[r2SCAN+rVV10] CuV₂Te₄ (space group No. 227), (211) slab: surface energy = 0.67 J/m2